Computed values

Formula; Case; Method; Result
Hf(NMe2)4 adsorbed on bare CoSi2(111), ending in a Si-Co-Si trilayer; not dissociated, surface concentration 0.91E14 cm-2; r2SCAN+rVV10; "shortest bond from adsorbate Hf to surface Co 3.20 Å; shortest bond from adsorbate N to surface Si 1.87 Å; largest change in Hf-N bond length on adsorption 0.257 Å; largest change in C-N bond length on adsorption 0.034 Å; largest change in C-H bond length on adsorption -0.012 Å"
Hf(NEtMe)4 adsorbed on bare Co(0001); coverage 0.68 per nm², intact; rev-vdW-DF2; shortest bond from adsorbate Hf to surface Co 3.00 Å